{"compound": "Cu2O4Si", "space_group": "No. 141", "method": "r2SCAN", "largest local moment [μ_B]": 0.68, "magnetization [T]": 0.00, "ferromagnetic stabilization energy relative to the lowest competing magnetic order [meV per magnetic atom]": -11}
{"compound": "Ba12O5Si3", "space_group": "No. 230", "method": "r2SCAN+rVV10", "remark": "the magnetic order is undecided", "largest local moment [μ_B]": 0.02, "magnetization [T]": 0.02, "magnitude of the spin polarization at the Fermi level [%]": 60}
{"compound": "hematite (Fe2O3)", "method": "r2SCAN", "largest local moment [μ_B]": 3.70, "magnetization [T]": 0.00, "ferromagnetic stabilization energy relative to the lowest competing magnetic order [meV per magnetic atom]": -398, "measured": "ordered moment 4.9 μB (α, for Fe, 4.2 K), saturation magnetisation 0.00276 T (hematite (α), weak parasitic ferromagnetism, approximate)"}
{"compound": "CGa2Mn6", "space_group": "No. 123", "method": "r2SCAN", "largest local moment [μ_B]": 3.84, "magnetization [T]": 0.49, "magnitude of the spin polarization at the Fermi level [%]": 17, "ferromagnetic stabilization energy relative to the lowest competing magnetic order [meV per magnetic atom]": -78}